r2SCAN run on Mn₂FeAl (Imm2), (112) surface plane finished: energy of oxygen adsorption with the regularized-restored SCAN (r²SCAN) functional = -1.26 eV, energy of nitrogen adsorption with the regularized-restored SCAN (r²SCAN) functional = -0.94 eV, r2SCAN adsorption energy of N relative to that of O = 0.318 eV
r2SCAN+rVV10 run on Cu₂SiTe₂Se (Imm2) finished: K_0 = 65 GPa